At the r²SCAN+rVV10 level, BCl3 on mixed Cl/NH-terminated β-Si3N4(0001), 6.0 Cl and 6.0 NH per nm² (not dissociated, surface concentration 0.67E14 cm-2) shows a shortest nonbonded distance from adsorbate Cl to surface Cl of 3.63 Å and a largest change in B-Cl bond length on adsorption of 0.001 Å.